Within RPBE ΔSCF on r2SCAN+rVV10 geometries, a surface Cu atom (bonded to H and 7 Cu; 0.1 Å above the adsorbate-free surface's top heavy atom) beside the adsorbed product of the step SiH4 → SiH3* + H* on clean Cu(110) (coverage 0.93 per nm²) (remark: its lab check passed, but had no case like this; the product may have lower forms) is found to have a binding energy of the Cu 2p3/2 photoemission line (zero at the Fermi level, calibrated using one measured line) of 932.60 eV and an EB(Cu 2p3/2) − EB(substrate Cu 2p3/2) of -0.21 eV.
Within r2SCAN ΔSCF on r2SCAN+rVV10 geometries, a surface Cu atom (bonded to O; 1.1 Å below the adsorbate-free surface's top heavy atom; one of 2 alike) beside reacted NF3 (split into NO (with O from the slab, with no bond to the surface) and 3 × F (on Cu)) on pristine Cu₂O(111) (coverage 0.81 per nm²) (remark: its lab check passed, but had no case like this; another termination may be more stable; the surface is metastable, as it has a lower form; includes a rearrangement of the slab; its calibration, in a metal, may not carry over; other products may be lower; less sure, as electrons probably drifted into a level that the hole pulls down; less sure for a transition metal in a compound) is found to have a BE(Cu 2p3/2) relative to E_vac of the surface prior to adsorption (single-line experimental calibration) of 937.22 eV.